With MACE-MPA-0 (machine-learned potential), we obtain for Pt₆AgAu in P4/mmm, No. 123 (1 + 1 superlattice) a shear modulus (Hill average) of 53.47 GPa, a Young's modulus (Hill average) of 147.1 GPa, a Poisson's ratio (Hill average) of 0.376, a longitudinal speed of sound in a polycrystal of 3.744 km/s, a transverse speed of sound in a polycrystal of 1.671 km/s and an elastic Debye temperature of 222.8 K.
Calculations on ScCoC2 in Amm2 with GGA-PBEsol yield a density of states within about 0.4 eV of the Fermi level of 0.434 states/eV per atom, a shear modulus (Hill average) of 106.3 GPa, a Young's modulus (Hill average) of 270.4 GPa, a Poisson's ratio (Hill average) of 0.271, a longitudinal speed of sound in a polycrystal of 8.068 km/s and a transverse speed of sound in a polycrystal of 4.520 km/s.
With r²SCAN, we obtain for Mg₂NiAl in P6₃/mmc, No. 194 an energy of formation of -0.2 eV per atom.
With OFR2, we obtain for LaYScGaC in Pmmm, No. 47 (1 + 1 superlattice) a density of states within about 0.4 eV of the Fermi level of 0.529 states/eV per atom.
Calculations on Zr₂Mn₂GaGeC₂ in P6̄m2, No. 187 (1 + 1 superlattice) with r²SCAN yield a density of states within about 0.4 eV of the Fermi level of 0.447 states/eV per atom, a spin polarisation near the Fermi level of -15.12 % and a largest spin moment on one atom of 3.237 μB.
Calculations on ordered Hf₀.₅Zr₀.₅S₀.₅Se₁.₅ in Pm, No. 6 with r2SCAN+D3(BJ) yield a volume of 25 Å³ per atom.
With r²SCAN, we obtain for Fe₂CoPt in P6̄m2, No. 187 a density of states within about 0.4 eV of the Fermi level of 0.772 states/eV per atom, a spin polarisation near the Fermi level of -61.02 % and a largest spin moment on one atom of 3.105 μB.
With HSE, we obtain for CsRbMg2Sb2 in P4mm a calculated band gap of 1.5 eV.
With r²SCAN, we obtain for Ge₄N₄SO in Cm, No. 8 a hole mass (harmonic mean over directions) of 2.082 m_e.
Calculations on HfZr₃Ti₃In in P6̄m2, No. 187 (1 + 1 superlattice) with GGA-PBEsol yield an energy of formation of 0.0 eV per atom.
With TASK, we obtain for Ta₂VFe in P4/mmm, No. 123 (remark: doubtful) a density of states within about 0.4 eV of the Fermi level of 0.727 states/eV per atom, a spin polarisation near the Fermi level of 15.65 % and a largest spin moment on one atom of 1.830 μB.
With PBEsol+D3, we obtain for MgCdS2 in I-42d a calculated band gap of 2.2 eV.